Simulation summary

Si-Ge bond-breaking step in wet etching of SiGe (modeled by the Si(OH)3-Ge(GeH3)3 cluster) by liquid water, 3 further explicit waters, in pure water, associative path; ωB97M-V/C-PCM//B3LYP-D4 (remark: this method missed its lab check; ωB97M-V's barriers for Ge and SiGe are far above those from measured etch rates); activation free energy at 25 °C (largest rise from the reactants or any earlier minimum): 68.3 kJ mol⁻¹; log10 of the Eyring rate constant per bond (s⁻¹) in pure water at 25 °C: 0.8
Ti–O scission reaction between H3PO4 and a water-solvated titanium silicate cluster (Ti(OH)3-OSi(OH)3), 3 further explicit waters, etchant at 1 mol/L, an alternative to the lowest path found, a path on which the metal first binds the new group; ωB97M-V/C-PCM//B3LYP-D4 (remark: this method missed its lab check; the metal has fewer neighbors than in many solids, so may react far more easily than its film; the metal may hold too few waters; ωB97M-V's barriers on metals are below measured ones; forms with a further bridge, which can be much lower, were left out); activation free energy at 25 °C (largest rise from the reactants or any earlier minimum): 53.5 kJ mol⁻¹